First-principles data

Q: What does LAK on r2SCAN geometries give for Zn-doped GaAlAs2 (P-4m2, 6.25% of Al sites substituted, 6.8×10²⁰ cm⁻³) (ordered alloy, neutral dopants in a periodic supercell, undoped r2SCAN lattice parameters, without SOC) (remark: not checked against measurements)?
A: The no. of itinerant holes per dopant atom is 1.

Q: What does LAK on r2SCAN geometries give for the F-43m SiGe host with thallium incorporated at 1.56% of the silicon lattice positions (3.7×10²⁰ cm⁻³) (ordered alloy, neutral dopants in a periodic supercell, undoped r2SCAN lattice parameters, without SOC) (remark: not checked against measurements)?
A: The no. of itinerant holes per dopant atom is 1.

Q: What does LAK on r2SCAN geometries give for the F-43m AlAs host with magnesium incorporated at 3.12% of the aluminum lattice positions (6.8×10²⁰ cm⁻³) (periodically doped with neutral impurities, r2SCAN cell parameters from before doping, excluding SOC) (remark: not checked against measurements)?
A: The no. of itinerant holes per dopant atom is 1.

Q: What does LAK on r2SCAN geometries give for the F-43m AlAs host with germanium incorporated at 3.12% of the arsenic lattice positions (6.8×10²⁰ cm⁻³) (periodically doped with neutral impurities, r2SCAN cell parameters from before doping, excluding SOC) (remark: not checked against measurements)?
A: The no. of itinerant holes per dopant atom is 1.

Task: estimate the r2SCAN on r2SCAN+rVV10 geometries result for As_Se-substituted γ-InSe (R3m) at an As fraction of 6.25% on the Se site, 1.1×10²¹ cm⁻³ (bulk layered crystal, periodic neutral dopants, site beside 3 In (lower half of its layer, along z), undoped r2SCAN+rVV10 lattice, site symmetry 3m, no SOC) (remark: not checked against measurements; another form is close in energy, and other methods may prefer it).
Answer: no. of itinerant holes per dopant atom 1

Task: estimate the HSE06 on r2SCAN geometries result for crystalline silicon (Fd-3m) with 3.9×10²⁰ cm⁻³ of indium impurities occupying 0.781% of the lattice sites (periodically doped with neutral impurities, r2SCAN cell parameters from before doping, excluding SOC) (remark: not checked against measurements).
Answer: no. of itinerant holes per dopant atom 1 and computed Eg (undoped host) 1.143 eV

Task: estimate the LAK on r2SCAN geometries result for Zn-doped GaP (F-43m, 6.25% of Ga sites substituted, 1.5×10²¹ cm⁻³) (periodically doped with neutral impurities, r2SCAN cell parameters from before doping, excluding SOC) (remark: not checked against measurements).
Answer: no. of itinerant holes per dopant atom 1

Task: estimate the LAK on r2SCAN geometries result for the F-43m AlP host with zinc incorporated at 1.56% of the aluminum lattice positions (3.8×10²⁰ cm⁻³) (periodically doped with neutral impurities, r2SCAN cell parameters from before doping, excluding SOC) (remark: not checked against measurements).
Answer: no. of itinerant holes per dopant atom 1

Q: What does HSE06 on r2SCAN+rVV10 geometries give for Sb-doped 2H-MoSe2 (P63/mmc) with 2.08% of Se sites substituted (6.7×10²⁰ cm⁻³) (bulk layered material, ordered neutral dopants, lattice constants fixed at pristine r2SCAN+rVV10 values, SOC neglected) (remark: not checked against measurements)?
A: The no. of itinerant holes per dopant atom is 1 and the computed Eg (undoped host) is 1.388 eV.

Q: What does r2SCAN meta-GGA give for the F-43m InSb host with magnesium incorporated at 3.12% of the indium lattice positions (4.5×10²⁰ cm⁻³) (periodically arranged neutral impurities, cell dimensions from r2SCAN+rVV10 for the undoped crystal, no spin-orbit interaction) (remark: not checked against measurements)?
A: The no. of itinerant holes per dopant atom is 1.

Q: What does LAK on r2SCAN geometries give for Be-doped InAlP2 (P-4m2, 6.25% of Al sites substituted, 6.8×10²⁰ cm⁻³) (ordered alloy, neutral dopants in a periodic supercell, undoped r2SCAN lattice parameters, without SOC) (remark: not checked against measurements)?
A: The no. of itinerant holes per dopant atom is 1.

Q: What does r2SCAN meta-GGA give for the F-43m InAs host with tin incorporated at 3.12% of the arsenic lattice positions (5.6×10²⁰ cm⁻³) (periodically arranged neutral impurities, cell dimensions from r2SCAN+rVV10 for the undoped crystal, no spin-orbit interaction) (remark: not checked against measurements)?
A: The no. of itinerant holes per dopant atom is 1.

Q: What does r2SCAN meta-GGA give for SiGe (F-43m) with Cd on 3.12% of the Ge sites (7.3×10²⁰ cm⁻³) (ordered alloy, periodic array of neutral dopants, at the undoped r2SCAN lattice, no spin-orbit coupling) (remark: not checked against measurements; one dopant per cell can't show mixed charge states)?
A: The no. of itinerant holes per dopant atom is 2.

Q: What does r2SCAN meta-GGA give for the F-43m AlP host with carbon incorporated at 3.12% of the phosphorus lattice positions (7.6×10²⁰ cm⁻³) (periodically doped with neutral impurities, r2SCAN cell parameters from before doping, excluding SOC) (remark: not checked against measurements)?
A: The no. of itinerant holes per dopant atom is 1.

Q: What does LAK on r2SCAN geometries give for Cd-doped InAlP2 (P-4m2, 6.25% of Al sites substituted, 6.8×10²⁰ cm⁻³) (ordered alloy, neutral dopants in a periodic supercell, undoped r2SCAN lattice parameters, without SOC) (remark: not checked against measurements)?
A: The no. of itinerant holes per dopant atom is 1.

Task: estimate the LAK on r2SCAN geometries result for GaAlAs2 (P-4m2) with Cd on 12.5% of the Ga sites (1.4×10²¹ cm⁻³) (ordered alloy, periodic array of neutral dopants, at the undoped r2SCAN lattice, no spin-orbit coupling) (remark: not checked against measurements).
Answer: no. of itinerant holes per dopant atom 1

Q: What does r2SCAN meta-GGA give for ZnSe (F-43m) with P on 6.25% of the Se sites (1.4×10²¹ cm⁻³) (periodic array of neutral dopants, at the undoped r2SCAN lattice, no spin-orbit coupling) (remark: not checked against measurements)?
A: The no. of itinerant holes per dopant atom is 1.